Calculated properties

C4H3Cl2NS (#14) by r2SCAN+rVV10 → electrons per atom (filled shells, C 2p) 2.6, band centre from the valence band top (filled shells, C 2p) -5.13 eV, electrons per atom (filled shells, H 1s) 0.7, band centre from the valence band top (filled shells, H 1s) -5.94 eV, electrons per atom (filled shells, N 2p) 3.6, band centre from the valence band top (filled shells, N 2p) -3.67 eV
Zr-Ni-Bi compound Zr2NiBi (#11) by DFT (r2SCAN) → mean Bader charge (Zr) 1.38 e, mean Bader charge (Ni) -1.53 e, mean Bader charge (Bi) -1.23 e
V3OF5 (#12) by hybrid DFT (HSE06) → calculated least direct gap 0.47 eV
holmium rhodium carbide (Ho8Rh5C12) (#12) by DFT (r2SCAN) → mean Bader charge (Ho) 1.77 e, mean Bader charge (Rh) -0.59 e, mean Bader charge (C) -0.94 e